DFT results

slab model of the antipolar orthorhombic Pbca ZrO2 (100) surface (free-standing, 6 cation layers), indexed to lattice parameters 10.1, 5.3 and 5.1 Å, peroxo groups on both faces, from 1 added O per 27 Å² cell on each by one-shot HSE06 on r²SCAN+rVV10 orbitals and geometries (remark: not checked against measurements; the k-mesh can miss a band edge) -> average ionization potential of the two surfaces 8.05 eV, χ (mean of both faces) 2.96 eV, calculated band-gap energy (counting any surface states) 5.09 eV
M-phase (P21/c) Hf0.5Zr0.5O2 (110) film with 8 layers of metal ions and vacuum on both sides, ordered in alternate Hf and Zr planes, 1×2 simulation cell, zero adsorbate coverage by one-shot HSE06 on r²SCAN+rVV10 orbitals and geometries (remark: not checked against measurements; the k-mesh can miss a band edge) -> E_vac − E_VBM at the surface with the higher E_vac 6.72 eV, surface ionization potential on the side where the vacuum level lies lower 6.67 eV, χ (face with higher E_vac) 1.49 eV, E_vac − E_CBM on the side where the vacuum level is lower 1.44 eV, calculated band-gap energy (counting any surface states) 5.23 eV
M-phase (P21/c) HfO2 (-111) film with 2 layers of metal ions and vacuum on both sides, relaxed in-plane lattice parameters, as-cut surface areas, clean surfaces by one-shot HSE06 on r²SCAN+rVV10 orbitals and geometries (remark: this method missed its lab check; the k-mesh can miss a band edge) -> ionisation energy from the bulk band edge (mean of both faces) 7.97 eV